Calculated properties

Crystal, Space group, System, Method, "Defect formation energy (DFE) with E_F at the center of the band gap, under defect-favoring growth conditions [eV]"
Si₂H₂S₃, Pnma, P_S, "the study of a defect (r²SCAN+rVV10, against HSE06's band edges)", 1.38